{"compound": "ScGe2SbS5", "space_group": "P3m1", "method": "rev-vdW-DF2", "direction-averaged hole mass m_h (harmonic mean) [mₑ]": 1.148}
{"compound": "In3ScAl2N6", "space_group": "P31m", "system": "-1.6% uniaxial strain along [11-20]", "method": "PBE", "direction-averaged hole mass m_h (harmonic mean) [mₑ]": 0.517, "E_strained − E_unstrained [meV per atom]": 1.936, "uniaxial normal stress (compression negative) [GPa]": -2.748}
{"compound": "HfZr2TiO8", "space_group": "I-4", "method": "revTPSS", "direction-averaged hole mass m_h (harmonic mean) [mₑ]": 1.571}
{"compound": "HfPtS4", "space_group": "P2/m", "system": "+3% uniaxial deformation along [100], cell otherwise fixed", "method": "PBE+D3(BJ)", "direction-averaged hole mass m_h (harmonic mean) [mₑ]": 0.633, "E_strained − E_unstrained [meV per atom]": 1.792, "uniaxial normal stress (compression negative) [GPa]": 1.020}
{"compound": "InGa3Al2P6", "space_group": "P3m1", "method": "WC", "direction-averaged hole mass m_h (harmonic mean) [mₑ]": 0.319}
{"compound": "Sc3Ga2N5", "space_group": "C2/m", "method": "PBEsol", "direction-averaged hole mass m_h (harmonic mean) [mₑ]": 0.465}
{"compound": "SnSi3O8", "space_group": "C2", "system": "pressure: 6 GPa", "method": "LDA", "direction-averaged hole mass m_h (harmonic mean) [mₑ]": 2.014}
{"compound": "PbCdSSe", "space_group": "P3m1", "system": "+1% uniaxial strain along [11-20], other dimensions held", "method": "PBEsol", "direction-averaged hole mass m_h (harmonic mean) [mₑ]": 0.478, "E_strained − E_unstrained [meV per atom]": 0.727, "uniaxial normal stress (compression negative) [GPa]": 0.926}
{"compound": "GeSiO4", "space_group": "P2_1", "method": "PBEsol", "remark": "doubtful", "direction-averaged hole mass m_h (harmonic mean) [mₑ]": 2.696}
{"compound": "Sr3CaSe4", "space_group": "Cmmm", "method": "PBE", "direction-averaged hole mass m_h (harmonic mean) [mₑ]": 0.427, "G_H [GPa]": 28.02, "Young's modulus (Voigt–Reuss–Hill average) [GPa]": 69.04}
{"compound": "InGaZnO4", "space_group": "R3m", "system": "+0.5% uniaxial strain along [11-20]", "method": "PBE+D3(BJ)", "direction-averaged hole mass m_h (harmonic mean) [mₑ]": 0.972, "E_strained − E_unstrained [meV per atom]": 0.141, "uniaxial normal stress (compression negative) [GPa]": 0.735}
{"compound": "Sn3GeO4", "space_group": "C2/m", "system": "ε_[001] = +3%, uniaxial", "method": "rev-vdW-DF2", "direction-averaged hole mass m_h (harmonic mean) [mₑ]": 2.248, "E_strained − E_unstrained [meV per atom]": 0.938, "uniaxial normal stress (compression negative) [GPa]": 0.795}